Computed values

crystal & functional & result \\
\hline
orthorhombic AuSn$_{4}$ (001) covered by cubic YAg (111) & r2SCAN+rVV10 & work of separation 2.42 J/m²; shortest distance across 2.70 Å; contact potential -1.64 eV \\
tetragonal ZrSiO$_{4}$ (100) covered by hexagonal Al$_{5}$C$_{3}$N (0001) & r2SCAN+rVV10 & work of separation 1.02 J/m²; shortest distance across 1.88 Å; interface dipole 0.280 eV \\
tetragonal Cu$_{2}$CdGeTe$_{4}$ (001) covered by orthorhombic BaTiO$_{3}$ (100) & r2SCAN+rVV10 & work of separation 0.610 J/m²; shortest distance across 1.93 Å; interface dipole -0.219 eV \\
P6/mmm YSi2(10-10) on Fm-3m TaN(100), fit 2 & r2SCAN+rVV10 & work of separation 1.77 J/m²; shortest distance across 1.97 Å; contact potential 1.57 eV \\